Simulation summary

At the DFT (PBE) level, WNb$_{3}$O$_{8}$ [P2/m] (at 10 GPa) shows an a of 4.923 Å, a cell parameter along the b axis of 2.807 Å, a unit-cell edge length c of 9.875 Å, a D$_{calc}$ of 7.187 g/cm³, a mean nearest-neighbour (NN) spacing of 1.982 Å and a minimum first-shell distance around O of 1.954 Å.
According to PBE+D3(BJ), Mo$_{2}$SSe$_{3}$ [P3m1] has an a of 3.244 Å, a unit-cell edge length c of 12.56 Å, a D$_{calc}$ of 6.685 g/cm³ and a mean nearest-neighbour (NN) spacing of 2.486 Å.